Simulation summary

* MgHgZn2Se4 (I-42m), temperature: 300, mass of: Hg, mass: 65.4: Boltzmann equation in r²SCAN+rVV10, with Hg's mass set to 65.4 relative coherence contribution to the lattice thermal conductivity at 300 K (BTE, r2SCAN, one element's mass changed) 3.39 %, relative weight of four-phonon processes in the scattering of heat-conducting phonons at 300 K after changing the mass of one atomic species (r2SCAN Boltzmann transport) 27.8 %, mean free path Λ50 at which the normalized cumulative κ_lat reaches 0.5 (r²SCAN BTE, one element's mass modified, T = 300 K) 52.3 nm, lattice thermal conductivity along the a axis at 300 K from the Boltzmann transport equation in r2SCAN with the atomic mass of one element changed 4.15 W/(m K), phonon thermal conductivity along the b axis at T = 300 K from r²SCAN Boltzmann transport calculations with the mass of one atomic species modified 4.15 W/(m K), lattice thermal conductivity along the c axis at 300 K (BTE, r2SCAN, one element's mass modified) 3.19 W/(m K)
* LuMgAuS3 (R3m): HSEsol high-frequency dielectric constant 4.84, lowest optical phonon frequency at Γ 32 cm⁻¹, highest optical phonon frequency for q → 0 including the nonanalytic term 414 cm⁻¹